Calculated properties

Task: estimate the r2SCAN result for TiCo4Zn3 (No. 139).
Answer: E_f -0.09 eV atom⁻¹